Calculated properties

Task: estimate the r²SCAN result for a Ga atom (bonded to 4 O; 2.92 Å from the defect) at an O vacancy with one H 3.2 Å away (charge -1; as H on metal; the missing O was bonded to 1 In and 2 Ga; the metals nearest to the vacant site are In at 1.7 Å, Ga at 1.7 Å, Ga at 2.2 Å, Ga at 2.6 Å and Ga at 3.5 Å) in a-InGaO (In:Ga = 1:1) (remark: not checked against measurements; a learned potential made the glass; metals trap two of the electrons, and in HSE06 such forms are almost never as stable as charge +1; includes a lasting rearrangement of the glass; without the cell's charged background, about 0.2 eV higher per unit of positive charge; with the core hole its sign may differ).
Answer: initial-state gallium 1s core-electron binding energy minus its mean value in the film without defects 0.01 eV and initial-state Ga 1s core-level binding energy shift relative to the same atom in the defect-free structure 0.11 eV

Task: estimate the r²SCAN result for a Ga atom (bonded to 5 O; to 4 O without the defect; 2.62 Å from the defect) at interstitial H (charge -1; as a hydroxyl; nearest metals Ga at 2.6 Å, Ga at 2.6 Å, Ga at 2.7 Å, Ga at 2.8 Å and Ga at 3.0 Å) in a-InGaO (In:Ga = 1:5) (remark: not checked against measurements; a learned potential made the glass; metals trap two of the electrons, and in HSE06 such forms are almost never as stable as charge +1; includes a lasting rearrangement of the glass; without the cell's charged background, about 0.2 eV higher per unit of positive charge; with the core hole its sign may differ).
Answer: initial-state gallium 1s core-electron binding energy minus its mean value in the film without defects 0.04 eV and initial-state Ga 1s core-level binding energy shift relative to the same atom in the defect-free structure 0.08 eV

Task: estimate the r²SCAN result for a Ga atom (bonded to 5 O; 3.34 Å from the defect) at an O vacancy (charge +2; the missing O was bonded to 2 Ga and 1 Zn; nearest metals Zn at 2.2 Å, Ga at 2.4 Å, Ga at 2.9 Å, Zn at 3.3 Å and Ga at 3.3 Å) in amorphous Ga-Zn oxide (Ga:Zn = 5:1) (remark: not checked against measurements; a learned potential made the glass; includes a lasting rearrangement of the glass; without the cell's charged background, about 0.2 eV higher per unit of positive charge; with the core hole its sign may differ).
Answer: initial-state gallium 1s core-electron binding energy minus its mean value in the film without defects -0.48 eV and initial-state Ga 1s core-level binding energy shift relative to the same atom in the defect-free structure -0.08 eV

Task: estimate the r²SCAN result for a Ga atom (bonded to 4 O; 3.90 Å from the defect) at interstitial H (charge +1; as a hydroxyl; nearest metals Ga at 2.4 Å, In at 2.6 Å, Ga at 3.1 Å, Ga at 3.2 Å and In at 3.2 Å) in a-InGaO (In:Ga = 1:2) (remark: not checked against measurements; a learned potential made the glass; includes a lasting rearrangement of the glass; without the cell's charged background, about 0.2 eV higher per unit of positive charge; with the core hole its sign may differ).
Answer: initial-state gallium 1s core-electron binding energy minus its mean value in the film without defects -0.04 eV and initial-state Ga 1s core-level binding energy shift relative to the same atom in the defect-free structure -0.16 eV

Q: What does r²SCAN give for a Ga atom (bonded to 4 O; 3.95 Å from the defect) at an O vacancy (charge 0; the missing O was bonded to 1 Ga and 3 Zn; nearest metals Ga at 1.4 Å, Zn at 1.7 Å, Zn at 2.0 Å, Zn at 2.3 Å and Zn at 3.4 Å) in a-GaZnO (Ga:Zn = 1:5) (remark: not checked against measurements; a learned potential made the glass; with the core hole its sign may differ)?
A: The initial-state gallium 1s core-electron binding energy minus its mean value in the film without defects is 0.11 eV and the initial-state Ga 1s core-level binding energy shift relative to the same atom in the defect-free structure is 0.19 eV.

Q: What does r²SCAN give for a Ga atom (bonded to 4 O; 2.88 Å from the defect) at interstitial H (charge -1; as a hydroxyl; nearest metals Ga at 2.3 Å, In at 2.3 Å, In at 2.6 Å, In at 2.9 Å and Ga at 2.9 Å) in amorphous indium gallium zinc oxide with an atomic ratio of In:Ga:Zn = 3:2:1 (remark: not checked against measurements; a learned potential made the glass; it may ionize in a larger cell; metals trap two of the electrons, and in HSE06 such forms are almost never as stable as charge +1; without the cell's charged background, about 0.2 eV higher per unit of positive charge; with the core hole its sign may differ)?
A: The initial-state gallium 1s core-electron binding energy minus its mean value in the film without defects is 0.01 eV and the initial-state Ga 1s core-level binding energy shift relative to the same atom in the defect-free structure is -0.02 eV.

Q: What does r²SCAN give for a Ga atom (bonded to 4 O; 2.70 Å from the defect) at an O vacancy holding one H (charge -1; as H on metal; the missing O was bonded to 2 Ga and 1 Zn; nearest metals Ga at 1.3 Å, Ga at 1.7 Å, Zn at 2.1 Å, Ga at 3.0 Å and Ga at 3.5 Å) in amorphous indium gallium zinc oxide with an atomic ratio of In:Ga:Zn = 1:4:1 (remark: not checked against measurements; a learned potential made the glass; metals trap two of the electrons, and in HSE06 such forms are almost never as stable as charge +1; without the cell's charged background, about 0.2 eV higher per unit of positive charge; with the core hole its sign may differ)?
A: The initial-state gallium 1s core-electron binding energy minus its mean value in the film without defects is 0.34 eV and the initial-state Ga 1s core-level binding energy shift relative to the same atom in the defect-free structure is 0.15 eV.

Q: What does r²SCAN give for a Ga atom (bonded to 4 O; 3.99 Å from the defect) at interstitial H (charge +1; as a hydroxyl; nearest metals Zn at 2.2 Å, Ga at 2.5 Å, Zn at 2.5 Å, Zn at 2.9 Å and Ga at 3.0 Å) in a-GaZnO (Ga:Zn = 1:2) (remark: not checked against measurements; a learned potential made the glass; without the cell's charged background, about 0.2 eV higher per unit of positive charge; with the core hole its sign may differ)?
A: The initial-state gallium 1s core-electron binding energy minus its mean value in the film without defects is -0.29 eV and the initial-state Ga 1s core-level binding energy shift relative to the same atom in the defect-free structure is 0.02 eV.